Simulation summary

Formula	System	Theory	Remark	Shortest bond length O-Hf [Å]	Longest bond length O-Hf [Å]	Bond length O-Al (to the adsorbate) [Å]
fluorinated monoclinic HfO2(001), with 7.6 bridging F per nm²	surface O atom (bonded to 2 Hf, and to Al of the adsorbate; 0.2 Å below the adsorbate-free surface's top heavy atom) beside intact adsorbed AlCl3, coverage 0.95 per nm²	r2SCAN+rVV10	one of several forms of this termination; the surface is metastable, as it has a lower form	2.03	2.06	1.77